Calculations on the neutral V_{In} defect (site 2 of 4) in ZnIn₅Te₈ [C2] (28 atoms per supercell, pure elements as reference) with PBEsol yield a defect formation energy of 0.5 eV.
Calculations on a (010)-oriented surface of NbSi₂C₃ [Imm2] (film thickness 9.7 Å) with HSE06 yield a work function of 5.5 eV.
With PBEsol, we obtain for the Br_{Cl} defect in trigonal Na₃InCl₆ [P3̄1c] (on 1 of 24 sublattice sites) a substitution energy of 0.3 eV.
With PBEsol, we obtain for the Sc_{Ge} defect in Ti₅Ge₃ [P6₃/mcm] (on 1 of 12 sublattice sites) a substitution energy of 3.7 eV.
With HSE06, we obtain for a (101̄1)-oriented surface of Zr₃O₂ [R3̄c] (film thickness 13.8 Å) a work function of 2.8 eV.
With SOGGA, we obtain for La₂Pd [R3̄m] a volume of 29 Å³/atom.
Calculations on Fe₂Co₃Pt [P3̄m1] with r²SCAN yield a density of states within about 0.4 eV of the Fermi level of 0.679 states/eV per atom, a spin polarisation near the Fermi level of -61.09 % and a largest spin moment on one atom of 3.081 μB.
With PBEsol, we obtain for a (100)-oriented surface of CaMg₂Cu₂ [I4/mmm] (film thickness 8.3 Å) a surface energy of 0.9 J/m2.
With r²SCAN+rVV10, we obtain for MgAu5As [P4/mmm] a density of states within about 0.4 eV of the Fermi level of 0.352 states/eV per atom.
With SCAN, we obtain for HfSnS₄ [P2₁/m] a calculated smallest direct gap of 1.845 eV.
Calculations on a (100)-oriented surface of VO₂ [P1̄] (film thickness 13.8 Å) with r²SCAN yield a surface energy of 1.1 J/m2.
With r²SCAN, we obtain for LuIrSn [P6̄2m] an energy of formation of -0.9 eV/atom.
Calculations on Li₂NiCuO₄ [P2/m] with PBEsol+DMFT yield a largest lasting moment of a d shell in the paramagnet of 0.369 μB and a largest instantaneous moment of a d shell of 1.211 μB.
Calculations on a (010)-oriented surface of Ta₃NbV [C2/m] (film thickness 9.1 Å) with PBEsol yield a calculated band gap of 0.0 eV.
With GW (G0W0 from PBEsol), we obtain for c-Hf₃N₄ a calculated widest gap near the Fermi level of 1.511 eV and a calculated gap between filled and empty levels of 1.511 eV. Experimentally, Hf3N4 (I-43d) has a band gap of 1.8 eV (cubic Th3P4 type, nearly direct; spectroscopy combined with theory, soft X-ray spectroscopy).
Calculations on antiperovskite Sr₃NSb with LDA yield a volume of 26 Å³/atom.
Calculations on the (110) surface of Mg4ZnGa [P4/mmm] (11.5 Å film) with rMS-RPBEl yield a work function of 3.7 eV.
With r²SCAN, we obtain for a (110)-oriented surface of AuCu₄ [I4/mmm] (film thickness 7.7 Å) a mean distance to the nearest neighbour of 2.484 Å, a distance between the film's outermost nuclei of 6.126 Å and a shortest distance between two atoms of 2.428 Å.
Calculations on the Ag_{Mg} defect (site 1 of 2) in Mg₃HfAu₄ [P4/mmm] (on 1 of 12 sublattice sites) with HSE06 yield a substitution energy of 1.0 eV.
With r²SCAN, we obtain for Ir substituting for Ru in KRuO3 [R-3m] (1 in 8) (remark: doubtful) a substitution energy of 1.5 eV.
Calculations on MgHgPb2As4 [C2] with GAM yield a volume of 33 Å³/atom.
Calculations on the (110) surface of Fe3Pt2Ni5 [P4/mmm] (7.3 Å film) with PBEsol yield a net moment of 1.2 μB/atom.
Calculations on the (100) surface of YNbAsO [P4/nmm] (5.9 Å film) with HSE06 yield a density of states within about 0.2 eV of the Fermi level of 0.489 states/eV per atom.
Calculations on Pd₂TlSe₃ [P3̄m1] with r²SCAN0 yield a calculated widest gap near the Fermi level of 1.172 eV and a calculated gap between filled and empty levels of 1.172 eV.
Calculations on the neutral V_{S} defect (site 7 of 7) in WMo₃S₇Te [Pm] (supercell size: 24 atoms) with rVV10 yield a calculated gap between filled and empty levels of 0.000 eV.
Calculations on BaCdO₂ [Pnma] with optB88-vdW (remark: doubtful: it includes the strain energy of another functional's geometry) yield an energy of formation of -2.2 eV/atom.
Calculations on Ag4AuSnBiSb [I212121] with r²SCAN yield a volume of 21 Å³/atom.
With PBEsol, we obtain for Mg2La2BiSbO [Cmcm] an energy of formation of -1.3 eV/atom.
With HSE06+D3(BJ), we obtain for the neutral V_{S} defect (site 5 of 6) in Sn₄S₆SeTe [P3m1] (36 atoms per supercell, pure elements as reference) (remark: doubtful: it includes the strain energy of another functional's geometry) a defect formation energy of 1.9 eV.
With PBEsol, we obtain for a (010)-oriented film of La₃RuSn (thickness t ≈ 7 Å (ordered-cell indices), Ce substitution at the outermost La sites) a density of states within about 0.2 eV of the Fermi level of 2.011 states/eV per atom, a spin polarisation near the Fermi level of 37.94 % and a largest spin moment on one atom of 0.309 μB.
Calculations on a (112̄0)-oriented surface of MgScIr₂Ga₂ [P3̄m1] (film thickness 8.7 Å) with r²SCAN (remark: doubtful) yield a density of states within about 0.2 eV of the Fermi level of 0.414 states/eV per atom.
With HSE06, we obtain for the Zn_{Pt} defect in HfPtSi [Pnma] (on 1 of 8 sublattice sites) a substitution energy of 2.6 eV.